Computed values

Ti3TaN (space group #221); LDA; V/N: 13.8 Å^3/atom